First-principles data

r2SCAN run on CaPtRhO6 in #163 finished: 5d orbital population per Pt atom (occupied states) = 7.3, mean energy of the filled platinum 5d states measured from the Fermi level = -4.58 eV, 4d orbital population per Rh atom (occupied states) = 6.7, mean energy of the filled rhodium 4d states measured from the Fermi level = -4.32 eV, 2p orbital population per O atom (occupied states) = 4.8, mean energy of the filled oxygen 2p states measured from the Fermi level = -3.52 eV
r2SCAN run on EuScGe in #139 finished: EFG tensor eigenvalue Vzz for Eu = -1.90 ×10²¹ V/m², electric field gradient asymmetry η at the europium nucleus = 0.00, size of the Eu NMR quadrupolar coupling CQ = 41.4 MHz, highest zero-field quadrupole resonance frequency of the Eu nuclei = 12.4 MHz, EFG tensor eigenvalue Vzz for Sc = 3.25 ×10²¹ V/m², electric field gradient asymmetry η at the scandium nucleus = 0.13
r2SCAN run on Y3CmZr4O14 in #166 finished: 300 K effective density of valence-band states NV = 8e+20 per cm³, splitting between the top valence band and the next same-spin band = 0.37 eV, energy spacing ΔE between the α- and β-spin valence-band tops = 0.86 eV
r2SCAN run on CaBi(AsO4)2 in I-4 finished: DOS at EF = 0.45 per eV per atom
r2SCAN run on MgIr2Sn in #225 finished: imaginary dielectric function ε2 (interband only) at 3 eV = 11, imaginary dielectric function ε2 (interband only) at 5 eV = 6.2
r²SCAN+rVV10 run on Cs4AgI3 in #65 finished: mean Bader effective charge QB of Cs = 0.79 e, mean Bader effective charge QB of Ag = -0.73 e, mean Bader effective charge QB of I = -0.82 e
r2SCAN run on La6FeSn2S14 in #143 finished: mean atomic volume = 24.4 Å³ per atom
r2SCAN run on LaRu2IrB2 in #65 finished: mean Bader effective charge QB of La = 1.43 e, mean Bader effective charge QB of Ru = -0.22 e, mean Bader effective charge QB of Ir = -0.61 e, mean Bader effective charge QB of B = -0.19 e
r²SCAN+U run on CeVF6 in C2/m finished: energy above hull (E_hull) = 74 meV per atom, volumetric mass density = 3.49 g/cm3
r2SCAN run on Y4As3P in #65 finished: mean Bader effective charge QB of Y = 1.84 e, mean Bader effective charge QB of As = -1.82 e, mean Bader effective charge QB of P = -1.89 e
r²SCAN+U run on BaMo2O3(PO4)(P2O7) in #9 finished: G-modulus = 38.9 GPa, E-modulus = 95.5 GPa, lateral contraction ratio ν = 0.23, volumetric mass density = 3.94 g/cm3, hydrostatic bulk modulus = 56.6 GPa, universal anisotropy factor AU = 0.72
r²SCAN+rVV10 run on Sc3SbTe2 in #15 finished: EFG tensor eigenvalue Vzz for Sb = -1.77 ×10²¹ V/m², electric field gradient asymmetry η at the antimony nucleus = 0.24, size of the Sb NMR quadrupolar coupling CQ = 23.3 MHz, highest zero-field quadrupole resonance frequency of the Sb nuclei = 6.91 MHz